Relaxed structures from a DFT study of the reaction SiH2Cl* → SiH2* + Cl* (decomposition of an adsorbed fragment; the group's Cl moves to a surface Ge atom that is three or more bonds from its site, and its Si atom bonds to a surface Ge atom that is two bonds from its site) at the two atoms of one dimer (Ge-SiH2Cl and Ge-Cl) on otherwise clean Ge(001)-2×1, strained by +1.5% in its plane

They can include metastable forms and reference structures, such as a clean host or a free molecule. Learned potentials proposed many of the starting structures, and made any amorphous part.

A slab (Cl2Ge112H34Si), relaxed in r2SCAN+rVV10 with the first 64 atoms held:
149
Lattice="16.241 0 0 0 16.241 0 0 0 25" pbc="T T F"
H 2.03 0.848 6
H 6.09 0.848 6
H 10.151 0.848 6
H 14.211 0.848 6
H 2.03 3.212 6
H 6.09 3.212 6
H 10.151 3.212 6
H 14.211 3.212 6
H 2.03 4.908 6
H 6.09 4.908 6
H 10.151 4.908 6
H 14.211 4.908 6
H 2.03 7.272 6
H 6.09 7.272 6
H 10.151 7.272 6
H 14.211 7.272 6
H 2.03 8.969 6
H 6.09 8.969 6
H 10.151 8.969 6
H 14.211 8.969 6
H 2.03 11.333 6
H 6.09 11.333 6
H 10.151 11.333 6
H 14.211 11.333 6
H 2.03 13.029 6
H 6.09 13.029 6
H 10.151 13.029 6
H 14.211 13.029 6
H 2.03 15.393 6
H 6.09 15.393 6
H 10.151 15.393 6
H 14.211 15.393 6
Ge 2.03 2.03 6.987
Ge 6.09 2.03 6.987
Ge 10.151 2.03 6.987
Ge 14.211 2.03 6.987
Ge 2.03 6.09 6.987
Ge 6.09 6.09 6.987
Ge 10.151 6.09 6.987
Ge 14.211 6.09 6.987
Ge 2.03 10.151 6.987
Ge 6.09 10.151 6.987
Ge 10.151 10.151 6.987
Ge 14.211 10.151 6.987
Ge 2.03 14.211 6.987
Ge 6.09 14.211 6.987
Ge 10.151 14.211 6.987
Ge 14.211 14.211 6.987
Ge 0 2.03 8.387
Ge 4.06 2.03 8.387
Ge 8.12 2.03 8.387
Ge 12.181 2.03 8.387
Ge 0 6.09 8.387
Ge 4.06 6.09 8.387
Ge 8.12 6.09 8.387
Ge 12.181 6.09 8.387
Ge 0 10.151 8.387
Ge 4.06 10.151 8.387
Ge 8.12 10.151 8.387
Ge 12.181 10.151 8.387
Ge 0 14.211 8.387
Ge 4.06 14.211 8.387
Ge 8.12 14.211 8.387
Ge 12.181 14.211 8.387
Ge 4.125 0 9.777
Ge 8.11 0 9.786
Ge 12.245 -0.001 9.779
Ge 16.228 0 9.786
Ge 4.078 4.06 9.786
Ge 8.06 4.06 9.782
Ge 12.193 4.058 9.782
Ge 16.183 4.059 9.777
Ge 4.124 8.12 9.781
Ge 8.097 8.12 9.779
Ge 12.228 8.119 9.778
Ge 16.23 8.121 9.785
Ge 4.077 12.181 9.784
Ge 8.059 12.183 9.779
Ge 12.197 12.185 9.778
Ge 16.184 12.182 9.776
Ge 2.068 0.001 11.08
Ge 1.997 4.062 11.082
Ge 10.121 4.059 11.085
Ge 2.067 8.121 11.087
Ge 10.167 8.116 11.08
Ge 1.997 12.179 11.083
Ge 10.123 12.183 11.075
Ge 10.192 16.238 11.088
Ge 6.118 -0.001 11.275
Ge 14.237 0.001 11.281
Ge 6.066 4.066 11.282
Ge 14.186 4.052 11.267
Ge 6.116 8.119 11.283
Ge 14.228 8.121 11.264
Ge 6.064 12.176 11.279
Ge 14.187 12.192 11.266
Ge 10.106 6.085 12.441
Ge 10.113 10.157 12.42
Ge 2.031 14.211 12.45
Ge 2.031 2.031 12.453
Ge 10.149 2.028 12.459
Ge 2.03 6.089 12.457
Ge 2.031 10.151 12.461
Ge 10.146 14.206 12.458
Ge 6.086 2.029 12.721
Ge 14.212 2.032 12.731
Ge 6.102 6.09 12.742
Ge 14.232 6.087 12.706
Ge 6.101 10.152 12.732
Ge 14.234 10.157 12.701
Ge 6.086 14.21 12.723
Ge 14.213 14.211 12.732
Ge 3.964 1.908 14.042
Ge 0.099 2.155 14.045
Ge 8.209 2.151 14.039
Ge 8.239 5.998 14.048
Ge 12.08 6.084 13.973
Ge 3.966 6.216 14.043
Ge 3.971 10.026 14.044
Ge 8.245 10.241 14.015
Ge 12.078 10.161 13.959
Ge 0.102 14.085 14.044
Ge 8.21 14.086 14.045
Ge 3.962 14.335 14.041
Ge 12.084 1.889 14.053
Ge 0.1 5.962 14.05
Ge 0.099 10.278 14.051
Ge 12.085 14.358 14.052
Ge 0.998 0 14.812
Ge 9.11 0 14.816
Ge 11.113 4 14.834
Ge 3.067 4.063 14.816
Ge 0.986 8.12 14.82
Ge 3.067 12.179 14.814
Ge 11.119 12.244 14.829
Ge 11.307 8.128 15.144
Ge 8.794 8.13 15.197
Ge 3.399 0.001 15.626
Ge 11.513 0.003 15.642
Ge 0.664 4.056 15.638
Ge 8.726 4.064 15.627
Ge 3.391 8.121 15.63
Ge 0.665 12.185 15.636
Ge 8.728 12.159 15.613
Cl 12.12 8.154 17.181
Si 8.182 8.309 17.484
H 6.719 8.545 17.573
H 8.905 9.422 18.141
Cl 8.604 6.568 18.502

A slab (Cl2Ge112H34Si), relaxed in r2SCAN+rVV10 with the first 64 atoms held:
149
Lattice="16.241 0 0 0 16.241 0 0 0 25" pbc="T T F"
H 2.03 0.848 6
H 6.09 0.848 6
H 10.151 0.848 6
H 14.211 0.848 6
H 2.03 3.212 6
H 6.09 3.212 6
H 10.151 3.212 6
H 14.211 3.212 6
H 2.03 4.908 6
H 6.09 4.908 6
H 10.151 4.908 6
H 14.211 4.908 6
H 2.03 7.272 6
H 6.09 7.272 6
H 10.151 7.272 6
H 14.211 7.272 6
H 2.03 8.969 6
H 6.09 8.969 6
H 10.151 8.969 6
H 14.211 8.969 6
H 2.03 11.333 6
H 6.09 11.333 6
H 10.151 11.333 6
H 14.211 11.333 6
H 2.03 13.029 6
H 6.09 13.029 6
H 10.151 13.029 6
H 14.211 13.029 6
H 2.03 15.393 6
H 6.09 15.393 6
H 10.151 15.393 6
H 14.211 15.393 6
Ge 2.03 2.03 6.987
Ge 6.09 2.03 6.987
Ge 10.151 2.03 6.987
Ge 14.211 2.03 6.987
Ge 2.03 6.09 6.987
Ge 6.09 6.09 6.987
Ge 10.151 6.09 6.987
Ge 14.211 6.09 6.987
Ge 2.03 10.151 6.987
Ge 6.09 10.151 6.987
Ge 10.151 10.151 6.987
Ge 14.211 10.151 6.987
Ge 2.03 14.211 6.987
Ge 6.09 14.211 6.987
Ge 10.151 14.211 6.987
Ge 14.211 14.211 6.987
Ge 0 2.03 8.387
Ge 4.06 2.03 8.387
Ge 8.12 2.03 8.387
Ge 12.181 2.03 8.387
Ge 0 6.09 8.387
Ge 4.06 6.09 8.387
Ge 8.12 6.09 8.387
Ge 12.181 6.09 8.387
Ge 0 10.151 8.387
Ge 4.06 10.151 8.387
Ge 8.12 10.151 8.387
Ge 12.181 10.151 8.387
Ge 0 14.211 8.387
Ge 4.06 14.211 8.387
Ge 8.12 14.211 8.387
Ge 12.181 14.211 8.387
Ge 4.074 0 9.787
Ge 8.057 0.001 9.782
Ge 12.188 0.001 9.79
Ge 16.173 0 9.779
Ge 4.12 4.057 9.774
Ge 8.107 4.056 9.777
Ge 12.248 4.056 9.776
Ge 16.227 4.06 9.784
Ge 4.071 8.121 9.783
Ge 8.072 8.121 9.778
Ge 12.205 8.123 9.778
Ge 16.175 8.121 9.781
Ge 4.12 12.182 9.777
Ge 8.106 12.184 9.779
Ge 12.242 12.181 9.781
Ge 16.225 12.181 9.785
Ge 1.991 0 11.08
Ge 10.107 0.007 11.099
Ge 2.067 4.061 11.081
Ge 10.184 4.055 11.067
Ge 1.992 8.12 11.083
Ge 10.134 8.125 11.078
Ge 2.065 12.181 11.081
Ge 10.178 12.182 11.08
Ge 6.065 0.001 11.282
Ge 14.181 0.001 11.28
Ge 6.116 4.047 11.263
Ge 14.241 4.061 11.278
Ge 6.07 8.121 11.262
Ge 14.184 8.12 11.284
Ge 6.117 12.188 11.269
Ge 14.237 12.178 11.28
Ge 10.209 6.079 12.409
Ge 10.188 10.159 12.439
Ge 2.031 2.031 12.451
Ge 10.154 2.046 12.471
Ge 2.032 6.09 12.458
Ge 2.027 10.152 12.454
Ge 2.03 14.211 12.453
Ge 10.157 14.208 12.462
Ge 6.092 2.032 12.736
Ge 14.212 2.031 12.728
Ge 6.071 6.083 12.692
Ge 14.205 6.084 12.731
Ge 6.07 10.153 12.707
Ge 14.201 10.154 12.736
Ge 6.09 14.21 12.73
Ge 14.213 14.21 12.726
Ge 8.238 6.103 13.915
Ge 0.099 1.905 14.042
Ge 3.962 2.156 14.043
Ge 3.969 5.962 14.048
Ge 12.068 5.958 14.023
Ge 0.093 6.213 14.043
Ge 0.093 10.023 14.044
Ge 8.217 10.133 13.984
Ge 3.959 10.276 14.046
Ge 12.063 10.27 14.035
Ge 3.963 14.086 14.044
Ge 0.098 14.333 14.043
Ge 8.217 1.906 14.066
Ge 12.093 2.17 14.056
Ge 12.092 14.088 14.051
Ge 8.217 14.348 14.051
Ge 3.064 0 14.813
Ge 11.193 0.009 14.812
Ge 0.997 4.061 14.815
Ge 3.065 8.117 14.812
Ge 0.994 12.177 14.814
Ge 9.174 12.232 14.842
Ge 9.163 4.034 14.869
Ge 11.464 8.109 15.106
Ge 8.948 8.097 15.182
Ge 0.663 -0.001 15.629
Ge 8.794 0.001 15.634
Ge 3.402 4.057 15.636
Ge 0.663 8.117 15.633
Ge 3.398 12.183 15.634
Ge 11.565 12.173 15.643
Ge 11.574 4.079 15.664
Cl 12.055 8.096 17.226
Si 8.109 7.755 17.376
H 6.638 7.949 17.412
Cl 8.474 5.77 17.854
H 8.757 8.589 18.412

A slab (Cl2Ge112H36Si), relaxed in r2SCAN+rVV10 with the first 64 atoms held:
151
Lattice="16.241 0 0 0 16.241 0 0 0 25" pbc="T T F"
H 2.03 0.848 6
H 6.09 0.848 6
H 10.151 0.848 6
H 14.211 0.848 6
H 2.03 3.212 6
H 6.09 3.212 6
H 10.151 3.212 6
H 14.211 3.212 6
H 2.03 4.908 6
H 6.09 4.908 6
H 10.151 4.908 6
H 14.211 4.908 6
H 2.03 7.272 6
H 6.09 7.272 6
H 10.151 7.272 6
H 14.211 7.272 6
H 2.03 8.969 6
H 6.09 8.969 6
H 10.151 8.969 6
H 14.211 8.969 6
H 2.03 11.333 6
H 6.09 11.333 6
H 10.151 11.333 6
H 14.211 11.333 6
H 2.03 13.029 6
H 6.09 13.029 6
H 10.151 13.029 6
H 14.211 13.029 6
H 2.03 15.393 6
H 6.09 15.393 6
H 10.151 15.393 6
H 14.211 15.393 6
Ge 2.03 2.03 6.987
Ge 6.09 2.03 6.987
Ge 10.151 2.03 6.987
Ge 14.211 2.03 6.987
Ge 2.03 6.09 6.987
Ge 6.09 6.09 6.987
Ge 10.151 6.09 6.987
Ge 14.211 6.09 6.987
Ge 2.03 10.151 6.987
Ge 6.09 10.151 6.987
Ge 10.151 10.151 6.987
Ge 14.211 10.151 6.987
Ge 2.03 14.211 6.987
Ge 6.09 14.211 6.987
Ge 10.151 14.211 6.987
Ge 14.211 14.211 6.987
Ge 0 2.03 8.387
Ge 4.06 2.03 8.387
Ge 8.12 2.03 8.387
Ge 12.181 2.03 8.387
Ge 0 6.09 8.387
Ge 4.06 6.09 8.387
Ge 8.12 6.09 8.387
Ge 12.181 6.09 8.387
Ge 0 10.151 8.387
Ge 4.06 10.151 8.387
Ge 8.12 10.151 8.387
Ge 12.181 10.151 8.387
Ge 0 14.211 8.387
Ge 4.06 14.211 8.387
Ge 8.12 14.211 8.387
Ge 12.181 14.211 8.387
Ge 4.082 0.006 9.798
Ge 8.082 0.003 9.795
Ge 12.192 0.007 9.796
Ge 16.175 0.002 9.781
Ge 12.241 4.041 9.768
Ge 4.103 4.053 9.763
Ge 8.092 4.056 9.763
Ge 16.222 4.056 9.786
Ge 4.075 8.128 9.778
Ge 8.081 8.126 9.775
Ge 12.231 8.136 9.754
Ge 16.197 8.123 9.771
Ge 4.114 12.177 9.784
Ge 8.094 12.177 9.784
Ge 12.205 12.172 9.804
Ge 16.208 12.182 9.794
Ge 10.166 4.015 11.037
Ge 10.171 8.159 11.033
Ge 1.992 0 11.085
Ge 10.13 0.014 11.134
Ge 2.06 4.062 11.082
Ge 2.004 8.123 11.086
Ge 2.054 12.183 11.084
Ge 10.131 12.154 11.128
Ge 6.094 4.046 11.236
Ge 6.091 0.014 11.296
Ge 14.185 0.003 11.287
Ge 14.23 4.041 11.277
Ge 6.071 8.137 11.252
Ge 14.209 8.128 11.255
Ge 6.114 12.17 11.284
Ge 14.209 12.186 11.297
Ge 10.264 6.089 12.258
Ge 2.019 2.033 12.455
Ge 10.135 2.056 12.518
Ge 2.051 6.092 12.458
Ge 10.119 10.107 12.5
Ge 2.022 10.155 12.458
Ge 2.023 14.211 12.462
Ge 10.173 14.205 12.462
Ge 6.071 6.086 12.634
Ge 14.258 6.091 12.682
Ge 14.213 10.14 12.729
Ge 6.068 14.211 12.724
Ge 14.182 2.027 12.757
Ge 6.082 2.058 12.753
Ge 6.082 10.135 12.755
Ge 14.187 14.219 12.75
Ge 8.312 6.1 13.646
Ge 12.1 6.06 13.893
Ge 0.087 1.901 14.05
Ge 3.946 2.161 14.05
Ge 3.995 5.965 14.044
Ge 0.114 6.21 14.04
Ge 12.062 10.154 14.013
Ge 8.214 14.201 14.006
Ge 0.086 14.333 14.048
Ge 12.034 1.971 14.074
Ge 0.095 10.018 14.055
Ge 8.205 10.044 14.109
Ge 3.951 10.277 14.05
Ge 3.953 14.081 14.058
Ge 12.046 14.299 14.061
Ge 8.187 2.181 14.155
Ge 3.06 0 14.821
Ge 0.997 4.053 14.819
Ge 3.072 8.114 14.812
Ge 0.987 12.179 14.823
Ge 9.206 0.046 14.894
Ge 11.383 8.055 15.139
Ge 11.439 4.098 15.199
Ge 8.945 12.152 15.22
Ge 11.46 12.202 15.245
Ge 8.947 4.352 15.253
Ge 8.878 7.873 15.253
Ge 11.585 0.009 15.614
Ge 3.403 4.067 15.638
Ge 0.669 8.108 15.639
Ge 3.393 12.177 15.65
Ge 0.66 16.237 15.635
H 11.951 4.202 16.646
H 11.897 12.162 16.717
Si 8.25 6.1 16.84
H 6.76 6.086 16.892
Cl 12.143 7.944 17.194
Cl 8.211 12.235 17.281
H 8.782 6.114 18.23

A slab (Cl2Ge112H34Si), relaxed in r2SCAN+rVV10 with the first 64 atoms held:
149
Lattice="16.241 0 0 0 16.241 0 0 0 25" pbc="T T F"
H 2.03 0.848 6
H 6.09 0.848 6
H 10.151 0.848 6
H 14.211 0.848 6
H 2.03 3.212 6
H 6.09 3.212 6
H 10.151 3.212 6
H 14.211 3.212 6
H 2.03 4.908 6
H 6.09 4.908 6
H 10.151 4.908 6
H 14.211 4.908 6
H 2.03 7.272 6
H 6.09 7.272 6
H 10.151 7.272 6
H 14.211 7.272 6
H 2.03 8.969 6
H 6.09 8.969 6
H 10.151 8.969 6
H 14.211 8.969 6
H 2.03 11.333 6
H 6.09 11.333 6
H 10.151 11.333 6
H 14.211 11.333 6
H 2.03 13.029 6
H 6.09 13.029 6
H 10.151 13.029 6
H 14.211 13.029 6
H 2.03 15.393 6
H 6.09 15.393 6
H 10.151 15.393 6
H 14.211 15.393 6
Ge 2.03 2.03 6.987
Ge 6.09 2.03 6.987
Ge 10.151 2.03 6.987
Ge 14.211 2.03 6.987
Ge 2.03 6.09 6.987
Ge 6.09 6.09 6.987
Ge 10.151 6.09 6.987
Ge 14.211 6.09 6.987
Ge 2.03 10.151 6.987
Ge 6.09 10.151 6.987
Ge 10.151 10.151 6.987
Ge 14.211 10.151 6.987
Ge 2.03 14.211 6.987
Ge 6.09 14.211 6.987
Ge 10.151 14.211 6.987
Ge 14.211 14.211 6.987
Ge 0 2.03 8.387
Ge 4.06 2.03 8.387
Ge 8.12 2.03 8.387
Ge 12.181 2.03 8.387
Ge 0 6.09 8.387
Ge 4.06 6.09 8.387
Ge 8.12 6.09 8.387
Ge 12.181 6.09 8.387
Ge 0 10.151 8.387
Ge 4.06 10.151 8.387
Ge 8.12 10.151 8.387
Ge 12.181 10.151 8.387
Ge 0 14.211 8.387
Ge 4.06 14.211 8.387
Ge 8.12 14.211 8.387
Ge 12.181 14.211 8.387
Ge 4.084 0.005 9.796
Ge 8.086 0.004 9.8
Ge 12.189 0.008 9.801
Ge 16.178 0.002 9.779
Ge 12.242 4.041 9.769
Ge 4.104 4.052 9.763
Ge 8.092 4.056 9.764
Ge 16.222 4.056 9.785
Ge 4.074 8.128 9.776
Ge 8.079 8.126 9.775
Ge 12.229 8.136 9.756
Ge 16.197 8.123 9.769
Ge 4.116 12.177 9.784
Ge 8.093 12.177 9.783
Ge 12.205 12.173 9.804
Ge 16.209 12.181 9.793
Ge 10.167 4.017 11.038
Ge 10.17 8.162 11.038
Ge 1.995 -0.001 11.083
Ge 2.061 4.061 11.081
Ge 2.004 8.122 11.084
Ge 2.055 12.181 11.083
Ge 10.131 12.152 11.128
Ge 10.133 0.017 11.154
Ge 6.093 4.046 11.238
Ge 6.067 8.138 11.249
Ge 6.089 0.014 11.295
Ge 14.188 0.002 11.283
Ge 14.232 4.043 11.276
Ge 14.21 8.127 11.252
Ge 6.114 12.169 11.285
Ge 14.211 12.184 11.294
Ge 10.259 6.087 12.258
Ge 2.021 2.032 12.453
Ge 10.125 2.077 12.539
Ge 2.052 6.091 12.456
Ge 10.11 10.116 12.506
Ge 2.024 10.152 12.456
Ge 2.025 14.21 12.459
Ge 10.161 14.19 12.478
Ge 6.067 6.088 12.632
Ge 14.26 6.092 12.681
Ge 14.216 10.139 12.726
Ge 6.067 14.212 12.722
Ge 14.196 14.218 12.745
Ge 14.193 2.027 12.751
Ge 6.082 2.057 12.753
Ge 6.082 10.133 12.753
Ge 8.305 6.11 13.645
Ge 12.106 6.049 13.895
Ge 0.091 1.901 14.048
Ge 3.947 2.163 14.048
Ge 3.994 5.967 14.043
Ge 0.114 6.212 14.037
Ge 12.07 10.158 14.011
Ge 3.952 10.277 14.048
Ge 8.2 14.198 14.021
Ge 0.09 14.334 14.045
Ge 12.055 1.967 14.075
Ge 0.095 10.016 14.052
Ge 8.198 10.045 14.116
Ge 3.954 14.083 14.054
Ge 12.064 14.295 14.06
Ge 8.173 2.191 14.176
Ge 3.061 0.002 14.819
Ge 0.998 4.056 14.815
Ge 3.072 8.116 14.812
Ge 0.987 12.177 14.818
Ge 9.201 0.05 14.873
Ge 11.386 8.052 15.127
Ge 11.453 4.092 15.229
Ge 8.951 12.149 15.225
Ge 8.947 4.363 15.259
Ge 8.88 7.878 15.253
Ge 11.48 12.201 15.272
Ge 11.578 0.005 15.594
Ge 3.405 4.068 15.636
Ge 0.668 8.108 15.639
Ge 3.392 12.178 15.644
Ge 0.661 16.237 15.633
H 6.737 6.102 16.841
Si 8.228 6.112 16.832
Cl 12.154 7.947 17.18
Cl 8.193 12.223 17.279
H 8.72 6.131 18.237

A slab (Cl2Ge112H36Si), relaxed in r2SCAN+rVV10 with the first 64 atoms held:
151
Lattice="16.241 0 0 0 16.241 0 0 0 25" pbc="T T F"
H 2.03 0.848 6
H 6.09 0.848 6
H 10.151 0.848 6
H 14.211 0.848 6
H 2.03 3.212 6
H 6.09 3.212 6
H 10.151 3.212 6
H 14.211 3.212 6
H 2.03 4.908 6
H 6.09 4.908 6
H 10.151 4.908 6
H 14.211 4.908 6
H 2.03 7.272 6
H 6.09 7.272 6
H 10.151 7.272 6
H 14.211 7.272 6
H 2.03 8.969 6
H 6.09 8.969 6
H 10.151 8.969 6
H 14.211 8.969 6
H 2.03 11.333 6
H 6.09 11.333 6
H 10.151 11.333 6
H 14.211 11.333 6
H 2.03 13.029 6
H 6.09 13.029 6
H 10.151 13.029 6
H 14.211 13.029 6
H 2.03 15.393 6
H 6.09 15.393 6
H 10.151 15.393 6
H 14.211 15.393 6
Ge 2.03 2.03 6.987
Ge 6.09 2.03 6.987
Ge 10.151 2.03 6.987
Ge 14.211 2.03 6.987
Ge 2.03 6.09 6.987
Ge 6.09 6.09 6.987
Ge 10.151 6.09 6.987
Ge 14.211 6.09 6.987
Ge 2.03 10.151 6.987
Ge 6.09 10.151 6.987
Ge 10.151 10.151 6.987
Ge 14.211 10.151 6.987
Ge 2.03 14.211 6.987
Ge 6.09 14.211 6.987
Ge 10.151 14.211 6.987
Ge 14.211 14.211 6.987
Ge 0 2.03 8.387
Ge 4.06 2.03 8.387
Ge 8.12 2.03 8.387
Ge 12.181 2.03 8.387
Ge 0 6.09 8.387
Ge 4.06 6.09 8.387
Ge 8.12 6.09 8.387
Ge 12.181 6.09 8.387
Ge 0 10.151 8.387
Ge 4.06 10.151 8.387
Ge 8.12 10.151 8.387
Ge 12.181 10.151 8.387
Ge 0 14.211 8.387
Ge 4.06 14.211 8.387
Ge 8.12 14.211 8.387
Ge 12.181 14.211 8.387
Ge 16.177 -0.002 9.78
Ge 4.124 4.063 9.788
Ge 8.097 4.062 9.787
Ge 12.206 4.069 9.801
Ge 16.217 4.062 9.791
Ge 4.072 8.113 9.775
Ge 8.077 8.116 9.774
Ge 12.225 8.105 9.757
Ge 16.193 8.118 9.773
Ge 4.115 12.19 9.767
Ge 8.102 12.188 9.77
Ge 12.252 12.195 9.76
Ge 16.234 12.184 9.783
Ge 4.085 16.236 9.798
Ge 8.065 16.238 9.793
Ge 12.176 16.233 9.797
Ge 10.163 8.08 11.036
Ge 10.192 12.223 11.036
Ge 1.994 0.002 11.083
Ge 2.06 4.062 11.085
Ge 10.14 4.084 11.131
Ge 2.002 8.121 11.085
Ge 2.069 12.183 11.083
Ge 10.108 16.22 11.133
Ge 6.064 8.104 11.248
Ge 6.102 12.208 11.249
Ge 6.122 4.06 11.298
Ge 14.213 4.067 11.283
Ge 14.202 8.114 11.259
Ge 14.239 12.186 11.262
Ge 6.079 16.228 11.308
Ge 14.175 16.237 11.273
Ge 10.256 10.151 12.26
Ge 2.025 2.031 12.457
Ge 10.101 2.029 12.463
Ge 2.022 6.091 12.46
Ge 10.106 6.132 12.502
Ge 2.052 10.152 12.456
Ge 2.022 14.213 12.456
Ge 10.078 14.177 12.513
Ge 6.068 10.155 12.627
Ge 14.214 2.026 12.723
Ge 6.084 6.108 12.749
Ge 14.207 6.099 12.734
Ge 14.256 10.151 12.689
Ge 14.21 14.207 12.727
Ge 6.094 2.024 12.752
Ge 6.108 14.191 12.777
Ge 8.301 10.16 13.647
Ge 12.091 10.17 13.894
Ge 12.065 2.063 14.01
Ge 3.956 2.153 14.05
Ge 3.955 5.964 14.049
Ge 12.047 6.091 14.012
Ge 0.115 10.026 14.04
Ge 3.995 10.275 14.041
Ge 3.956 14.082 14.045
Ge 12.061 14.146 14.03
Ge 0.093 1.906 14.051
Ge 8.227 1.913 14.061
Ge 0.091 6.224 14.056
Ge 8.196 6.195 14.116
Ge 0.093 14.334 14.054
Ge 8.218 14.208 14.179
Ge 0.99 4.065 14.818
Ge 3.075 8.125 14.813
Ge 1.003 12.18 14.818
Ge 3.059 16.237 14.821
Ge 11.069 16.225 14.876
Ge 11.364 8.184 15.144
Ge 8.855 4.046 15.203
Ge 8.853 11.952 15.241
Ge 11.352 12.097 15.216
Ge 11.371 4.076 15.259
Ge 8.859 8.38 15.252
Ge 0.655 0 15.639
Ge 3.392 4.059 15.64
Ge 0.669 8.13 15.642
Ge 3.407 12.177 15.632
Ge 8.705 16.23 15.666
H 11.927 12.065 16.641
H 11.877 4.054 16.708
Si 8.237 10.165 16.826
H 6.748 10.153 16.898
Cl 12.131 8.297 17.197
Cl 8.189 4.027 17.29
H 8.785 10.158 18.21

A slab (Cl2Ge112H34Si), relaxed in r2SCAN+rVV10 with the first 64 atoms held:
149
Lattice="16.241 0 0 0 16.241 0 0 0 25" pbc="T T F"
H 2.03 0.848 6
H 6.09 0.848 6
H 10.151 0.848 6
H 14.211 0.848 6
H 2.03 3.212 6
H 6.09 3.212 6
H 10.151 3.212 6
H 14.211 3.212 6
H 2.03 4.908 6
H 6.09 4.908 6
H 10.151 4.908 6
H 14.211 4.908 6
H 2.03 7.272 6
H 6.09 7.272 6
H 10.151 7.272 6
H 14.211 7.272 6
H 2.03 8.969 6
H 6.09 8.969 6
H 10.151 8.969 6
H 14.211 8.969 6
H 2.03 11.333 6
H 6.09 11.333 6
H 10.151 11.333 6
H 14.211 11.333 6
H 2.03 13.029 6
H 6.09 13.029 6
H 10.151 13.029 6
H 14.211 13.029 6
H 2.03 15.393 6
H 6.09 15.393 6
H 10.151 15.393 6
H 14.211 15.393 6
Ge 2.03 2.03 6.987
Ge 6.09 2.03 6.987
Ge 10.151 2.03 6.987
Ge 14.211 2.03 6.987
Ge 2.03 6.09 6.987
Ge 6.09 6.09 6.987
Ge 10.151 6.09 6.987
Ge 14.211 6.09 6.987
Ge 2.03 10.151 6.987
Ge 6.09 10.151 6.987
Ge 10.151 10.151 6.987
Ge 14.211 10.151 6.987
Ge 2.03 14.211 6.987
Ge 6.09 14.211 6.987
Ge 10.151 14.211 6.987
Ge 14.211 14.211 6.987
Ge 0 2.03 8.387
Ge 4.06 2.03 8.387
Ge 8.12 2.03 8.387
Ge 12.181 2.03 8.387
Ge 0 6.09 8.387
Ge 4.06 6.09 8.387
Ge 8.12 6.09 8.387
Ge 12.181 6.09 8.387
Ge 0 10.151 8.387
Ge 4.06 10.151 8.387
Ge 8.12 10.151 8.387
Ge 12.181 10.151 8.387
Ge 0 14.211 8.387
Ge 4.06 14.211 8.387
Ge 8.12 14.211 8.387
Ge 12.181 14.211 8.387
Ge 16.182 0.002 9.778
Ge 4.127 4.063 9.789
Ge 8.107 4.06 9.795
Ge 12.212 4.068 9.806
Ge 16.214 4.062 9.795
Ge 4.069 8.111 9.773
Ge 8.077 8.118 9.779
Ge 12.224 8.106 9.759
Ge 16.192 8.116 9.772
Ge 4.107 12.191 9.763
Ge 8.082 12.187 9.759
Ge 12.251 12.195 9.756
Ge 16.236 12.185 9.775
Ge 4.089 16.239 9.795
Ge 8.075 16.231 9.806
Ge 12.185 16.231 9.8
Ge 10.168 8.045 11.048
Ge 10.175 12.211 11.01
Ge 1.998 0.009 11.081
Ge 2.063 4.062 11.083
Ge 10.151 4.071 11.144
Ge 2 8.115 11.083
Ge 2.064 12.183 11.083
Ge 6.058 8.091 11.246
Ge 6.089 12.21 11.246
Ge 14.241 12.192 11.249
Ge 10.129 16.227 11.157
Ge 6.079 0.003 11.31
Ge 14.183 0.028 11.273
Ge 6.124 4.063 11.298
Ge 14.217 4.073 11.293
Ge 14.202 8.093 11.258
Ge 10.213 10.147 12.241
Ge 2.045 10.149 12.45
Ge 2.023 14.217 12.447
Ge 2.023 2.034 12.461
Ge 10.104 2.029 12.515
Ge 2.019 6.089 12.464
Ge 10.118 6.108 12.531
Ge 10.053 14.13 12.52
Ge 6.036 10.15 12.61
Ge 14.184 2.042 12.749
Ge 14.281 10.151 12.654
Ge 14.247 14.221 12.696
Ge 6.1 2.038 12.763
Ge 6.095 6.104 12.758
Ge 14.168 6.097 12.761
Ge 6.084 14.201 12.764
Ge 8.255 10.142 13.644
Ge 12.122 10.124 13.859
Ge 0.084 1.918 14.045
Ge 3.958 5.963 14.048
Ge 0.076 6.221 14.047
Ge 0.115 10.023 14.04
Ge 3.979 10.273 14.038
Ge 3.943 14.094 14.042
Ge 12.121 14.289 14.036
Ge 8.219 1.98 14.093
Ge 3.959 2.169 14.054
Ge 12.066 2.26 14.091
Ge 12.026 5.973 14.081
Ge 8.203 6.139 14.133
Ge 0.104 14.347 14.052
Ge 8.178 14.261 14.173
Ge 3.056 0.016 14.819
Ge 11.05 0.145 14.818
Ge 0.986 4.071 14.821
Ge 3.068 8.119 14.81
Ge 0.997 12.183 14.808
Ge 11.202 12.172 14.789
Ge 11.36 8.142 15.112
Ge 8.86 8.358 15.224
Ge 8.743 11.979 15.223
Ge 8.99 4.057 15.28
Ge 0.653 0.016 15.638
Ge 3.389 4.068 15.647
Ge 0.662 8.121 15.637
Ge 3.399 12.183 15.624
Ge 8.705 0.022 15.651
Ge 11.543 4.115 15.755
Si 8.302 10.133 16.818
H 6.816 10.164 16.936
Cl 12.105 8.379 17.168
Cl 8.009 4.033 17.255
H 8.895 10.172 18.182
